DFT-PBEsol gives TaTiMo2 (space group P2/m, monoclinic) a bulk modulus of 214 GPa.